Simulation summary

BiCu2F6 in C2/m | r2SCAN | bulk modulus B 59 GPa
Mg3Si6As8 in P4_332 | r2SCAN | bulk modulus B 50 GPa
Zr2N2Te in P-3m1 | r2SCAN | bulk modulus B 140 GPa
ErNi2B2C in I4/mmm | r2SCAN | bulk modulus B 201 GPa